When tetragonal BaGa4Sb2O12 (I4/m) is calculated with r2SCAN, the ab-plane effective electron mass is 0.35 m_0 and the electron effective mass along c is 0.29 m_0.